Simulation summary

| formula | symmetry | method | result | measured |
|---|---|---|---|---|
| Na2AlSn(PO4)3 | Cc | PBE0 | computed least direct gap 6.58 eV; computed band gap with spin-orbit coupling 6.58 eV; density 3.42 g/cm³; energy above competing phases 18 meV/atom | - |
| trigonal Ca5Ta4O15 | P-3c1, No. 165 | HSE06 hybrid DFT | computed least direct gap 5.36 eV; density 6.48 g/cm³; energy above competing phases 7 meV/atom | - |
| defect chalcopyrite CdIn2Se4 | I-4 | HSE06 hybrid DFT | computed least direct gap 1.85 eV; computed band gap with spin-orbit coupling 1.71 eV | smallest direct gap 1.49 eV (β, absorption edge), band gap 1.3 eV (β, indirect, absorption edge) |
| Li4TiO4 | Cmcm | HSE06 hybrid DFT | computed least direct gap 6.54 eV | - |